Q: What does GGA-PBEsol give for ferroelectric NNaO2 (-1% (010) biaxial strain)?
A: The electron effective mass is 2.81 electron masses.

Task: estimate the PW91 result for rhombohedral CNNaO [R3m].
Answer: electron effective mass 0.66 electron masses

Q: What does optB86b-vdW give for zinc blende GeSi (pressurized to 1.5 GPa)?
A: The electron effective mass is 0.27 electron masses.

Q: What does GGA-PBEsol give for hexagonal CdS?
A: The electron effective mass is 0.12 electron masses.
Measurements on CdS (P63mc) find an electron mass of 0.2 m_e (0 K).

Q: What does GGA-PBEsol give for GaP (-0.8% (001) biaxial strain)?
A: The electron effective mass is 0.30 electron masses.
Measurements on GaP (F-43m) find an electron mass of 0.25 m_e (n-type, cyclotron mass, B along [100], pulsed-field cyclotron resonance).

Q: What does LDA give for Y3LuNi4Sb4 [P-43m] (remark: doubtful: the gap is so narrow that the bands may be inverted)?
A: The electron effective mass is 0.72 electron masses.

Q: What does optB86b-vdW give for 2H-S2Sn [P-3m1] (-2% (0001) biaxial strain)?
A: The electron effective mass is 0.39 electron masses.

Task: estimate the WC result for SeZn (uniaxial ε_[001] = +2%, ε⊥ = 0).
Answer: electron effective mass 0.08 electron masses
When unstrained SeZn (F-43m) is measured, the electron mass is 0.16 m_e (zone-centre band edge, estimated for 0 K).